First-principles data

At the PBEsol level, Cu4In3Sn2Sb in P3m1 shows a near-Fermi-level density of states (DOS, window half-width ≈ 0.2 eV) of 0.349 states/eV per atom.
At the HISS level, Ti2Nb2CrN5 in R3m shows a computed band-gap energy of 0.0 eV.
According to SevenNet-0 (machine-learned potential), NbIr2Co in Ama2 (remark: without LO-TO splitting) has a highest Γ-point phonon frequency of 182 cm-1.
According to LDA, CaTl2Se2O8 in R-3m has a conduction-band effective mass of 1.24 m0.
According to PBEsol, LaAlSiO5 in C2/c has a strong-absorption edge at α = 10 × 10⁴ cm⁻¹ of 5.348 eV, a reflectance (589 nm) of 10.87 %, a n at 589 nm of 1.984, an optical constant k at λ = 589 nm of 0.000, a n at 193 nm of 2.500 and an optical constant k at λ = 193 nm of 0.580.
According to HISS, R-phase NiTi in P-3 (+2.25% shear strain between [0001] and [1-100]) has a computed band-gap energy of 0.0 eV. Experimentally, unstrained NiTi (austenite, Pm-3m) has a band gap of 0 eV (metallic, no gap).
According to PBEsol, Mn2NbVO8 in P2/m has an E_form of -2.2 eV per atom.
At the SevenNet-0 (machine-learned potential) level, Ba2UMnS6 in Fm-3m (+0.5% uniaxial strain along [110]) shows an atomic volume of 25 Å³/atom.
At the PBEsol+DMFT level, Na2Li2RhO4 in C2/m shows a maximum dynamically screened moment of a d shell in the paramagnetic state of 0.765 μ_B and a largest instantaneous d-shell magnetic moment of 1.397 μ_B.
According to PET-OMat-S (machine-learned potential), NaGaTe2 in P-4m2 (-0.5% biaxial strain in the (001) plane) has a ΔE vs. the undeformed cell of 0.247 meV atom⁻¹ and an average in-plane stress (σxx + σyy)/2 (tensile > 0) of -0.224 GPa.
According to TPSS, 2H-niobium diselenide in P6_3/mmc has a near-Fermi-level density of states (DOS, window half-width ≈ 0.2 eV) of 0.946 states/eV per atom.
According to optPBE-vdW, MgFeF6 in R-3 has a total magnetic moment per atom of 0.2 Bohr magnetons per atom.
At the SevenNet-0 (machine-learned potential) level, RhNi3Al4 in P4/mmm shows an elastic stiffness constant C44 of 58.46 GPa and a Poisson's ratio (Voigt–Reuss–Hill average) of 0.408.
At the EAM (force field) level, CoPt2Ni5 in I4/mmm (+1.5% uniaxial strain along [001], other dimensions held) shows a ΔE vs. the undeformed cell of 1.555 meV atom⁻¹ and a uniaxial stress σ (positive in tension) of 2.857 GPa.
According to PBEsol, CsCuF6 in R-3 (+0.5% biaxial strain in the (10-10) plane) (remark: doubtful) has a conduction-band effective mass of 2.89 m0.
According to PBEsol, RbSeO2F in P2_1/m (-1.6% biaxial strain in the (001) plane) has a computed direct gap Eg,dir of 3.277 eV.